First-principles data

Task: estimate the LAK on r2SCAN geometries result for an O atom (bonded to 1 In, 1 Ga and 1 Zn; 2.85 Å from the defect) at interstitial H (charge -1; as a hydroxyl; nearest metals Ga at 2.5 Å, In at 2.7 Å, In at 2.9 Å, In at 2.9 Å and In at 2.9 Å) in a-In–Ga–Zn–O with cation ratio In:Ga:Zn = 10:1:1 (remark: such values missed their lab check; a learned potential made the glass; metals trap two of the electrons, and in HSE06 such forms are almost never as stable as charge +1; the sign means little, as η is near 1).
Answer: ¹⁷O NMR quadrupolar coupling parameter C_Q -3.83 MHz

Task: estimate the HSE06 on r2SCAN geometries result for an O atom (bonded to 2 Ga and 1 Zn; 2.97 Å from the defect) at an O vacancy (charge 0; the missing O was bonded to 1 In, 2 Ga and 1 Zn; nearest metals Ga at 1.5 Å, Zn at 1.8 Å, In at 2.3 Å, Ga at 2.8 Å and Zn at 3.1 Å) in a-In–Ga–Zn–O with cation ratio In:Ga:Zn = 1:4:1 (remark: such values missed their lab check; a learned potential made the glass).
Answer: ¹⁷O NMR quadrupolar coupling parameter C_Q 5.02 MHz